r²SCAN+U+rVV10 predicts that potassium tungsten chloride (K2WCl6) (C2/m, #12) has a me* (DOS) of 4.2 m_e, an effective conduction band density of states (300 K) of 2.1e+20 cm^-3, a spacing of the two lowest conduction bands in the spin channel of the CBM of 0.94 eV, an effective mass (holes) of 3.7 m_e, a density of states effective mass of holes of 3.4 m_e and a Nv at 300 K of 1.6e+20 cm^-3.

r²SCAN+rVV10 gives manganese indium zirconium selenide (MnIn2Zr2Se6) (C2/m, #12) a magnetic moment per atom of 0.00 μB/atom.

r²SCAN predicts that thallium palladium technetium oxide (TlPdTc2O8) (P-1, #2) has a hull distance of 42 meV/atom, an E_coh per atom of 4.73 eV per atom, a theoretical density of 5.22 g/cm^3 and an energy of formation including the spin-orbit interaction of -1.258 eV per atom.

r²SCAN+U+rVV10 gives CsRb2Mn3Cl9 (R-3m) a ΔHf of -1.95 eV per atom.

r²SCAN+rVV10 predicts that NpBrClF (R3m, #160) has an effective mass of electrons in the (001) plane of 33 m_e.

r²SCAN+rVV10 gives Tl4SeClF (P21/m, #11) an average volume of thallium atoms by Bader partitioning of 29.9 Å3, an average volume of selenium atoms by Bader partitioning of 33.0 Å3, an average volume of chlorine atoms by Bader partitioning of 31.5 Å3 and an average volume of fluorine atoms by Bader partitioning of 14.3 Å3.

r²SCAN predicts that the Ce-Pt-Al compound CePtAl (Pnma, #62) has an interband contribution to ε2 at 0.5 eV of 69, an interband contribution to ε2 at 0.75 eV of 55, an interband contribution to ε2 at 1 eV of 43, an interband contribution to ε2 at 1.25 eV of 36, an interband contribution to ε2 at 1.5 eV of 24 and an interband contribution to ε2 at 2 eV of 18.

r²SCAN+rVV10 gives K3NpSb2Te6 (C2/m, #12) an average electron effective mass of 0.66 m_e.

r²SCAN gives Mg2Zn2Ga (Immm) a L* (CIELAB colour) of 88, an a* value of 3, a b* (CIELAB color) of -2 and a metric chroma C*ab of 3.

r²SCAN shifted to the HSE06 gap predicts that lithium gallium fluoride (LiGaF4) (Cmmm, #65) has a static index of refraction (electronic only) of 1.44, a high-frequency relative permittivity of 2.07, a n(589 nm) of 1.45, a long-wavelength refractive-index anisotropy of 0.030, a Δn at 589 nm of 0.031 and an Abbe number of 110.

r²SCAN gives PrCuPb (P63/mmc) a 6p-projected electron count per Pb site in the occupied bands of 3.3 and a mean energy of the filled lead 6p states measured from the Fermi level of -2.21 eV.

r²SCAN+U gives MgMnO2 (Fd-3m) a me* (DOS) of 0.34 m_e, an effective conduction band density of states (300 K) of 5e+18 cm^-3, a spacing of the two lowest conduction bands in the spin channel of the CBM of 1.11 eV, an effective mass (holes) of 2.5 m_e, a density of states effective mass of holes of 4.2 m_e and a Nv at 300 K of 2.2e+20 cm^-3.

r²SCAN+rVV10 gives AuPS2 (Cm, #8) a minimum phosphorus–sulfur bond distance d_min of 1.94 Å and a minimum gold–phosphorus bond distance d_min of 2.37 Å.

HSE06 predicts that neodymium manganese oxide (NdMnO4) (I41/amd, #141) (remark: 4f levels left out) has a calculated band gap of 3.20 eV.

r²SCAN gives thallium manganese titanium sulfide (Tl2MnTi2S6) (C2/m, #12) an electron mass 3° off the a-axis of 0.82 m_e and an electron mass transverse to that direction of 1.6 m_e.

r²SCAN predicts that the 119Sn Mössbauer spectrum of Ag4Sn (I4/m) has an isomer shift at Sn nuclei (CaSnO3 or SnO2 standard) of 2.06 mm/s, a Sn Mössbauer ΔEQ of -0.12 mm/s, a tin electric field gradient (Vzz) of 1.49 ×10²¹ V/m² and a Sn quadrupolar asymmetry parameter ηQ of 0.00.